BCN:H glass (27 at.% B, 23 at.% C, 19 at.% N and 31 at.% H, density 2.721 g/cm³) was studied in r2SCAN+rVV10 (remark: a learned potential made the glass; the glass is under strong stress), where its Cahill-Pohl minimum thermal conductivity at 300 K equals 2.0 W/(m K), its Cahill-Pohl minimum thermal conductivity at high temperature equals 5.3 W/(m K), its longitudinal speed of sound equals 13.6 km/s and its transverse speed of sound equals 7.70 km/s. Al₂₈.₉Si₁₂.₄O₃₉.₉N₁₈.₈ glass was studied in r2SCAN+rVV10 (remark: a learned potential made the glass), where its Cahill-Pohl minimum thermal conductivity at 300 K equals 1.5 W/(m K), its Cahill-Pohl minimum thermal conductivity at high temperature equals 2.0 W/(m K), its longitudinal speed of sound equals 8.49 km/s and its transverse speed of sound equals 4.73 km/s. Si₃₂.₁Y₅.₆Mg₂.₄O₃₀N₃₀ glass was studied in r2SCAN+rVV10 (remark: a learned potential made the glass), where its Cahill-Pohl minimum thermal conductivity at 300 K equals 1.3 W/(m K), its Cahill-Pohl minimum thermal conductivity at high temperature equals 1.7 W/(m K), its longitudinal speed of sound equals 7.56 km/s and its transverse speed of sound equals 4.21 km/s. Sn₂₃.₃Si₇.₈In₂.₇O₆₆.₂ glass was studied in r2SCAN+rVV10 (remark: a learned potential made the glass), where its Cahill-Pohl minimum thermal conductivity at 300 K equals 0.89 W/(m K), its Cahill-Pohl minimum thermal conductivity at high temperature equals 0.98 W/(m K), its longitudinal speed of sound equals 4.78 km/s and its transverse speed of sound equals 2.53 km/s. Within r2SCAN+rVV10, SiCN:H glass (45 at.% Si, 23 at.% C, 11 at.% N and 21 at.% H, density 2.408 g/cm³) (remark: a learned potential made the glass) is found to have a Cahill-Pohl minimum thermal conductivity at 300 K of 1.5 W/(m K), a Cahill-Pohl minimum thermal conductivity at high temperature of 2.1 W/(m K), a longitudinal speed of sound of 8.72 km/s and a transverse speed of sound of 5.32 km/s. amorphous Zn55Sn30Ga15 oxide was studied in r2SCAN+rVV10 (remark: a learned potential made the glass), where its Cahill-Pohl minimum thermal conductivity at 300 K equals 0.96 W/(m K), its Cahill-Pohl minimum thermal conductivity at high temperature equals 1.1 W/(m K), its longitudinal speed of sound equals 5.17 km/s and its transverse speed of sound equals 2.61 km/s. Within r2SCAN+rVV10, In₁₈.₃Zn₁₃Ge₉.₄O₅₉.₃ glass (remark: a learned potential made the glass) is found to have a Cahill-Pohl minimum thermal conductivity at 300 K of 0.88 W/(m K), a Cahill-Pohl minimum thermal conductivity at high temperature of 0.98 W/(m K), a longitudinal speed of sound of 4.81 km/s and a transverse speed of sound of 2.43 km/s. Within r2SCAN+rVV10, Ga₁₇.₇In₁₃.₅Sn₇.₃O₆₁.₅ glass (remark: a learned potential made the glass) is found to have a Cahill-Pohl minimum thermal conductivity at 300 K of 0.96 W/(m K), a Cahill-Pohl minimum thermal conductivity at high temperature of 1.1 W/(m K), a longitudinal speed of sound of 5.25 km/s and a transverse speed of sound of 2.67 km/s.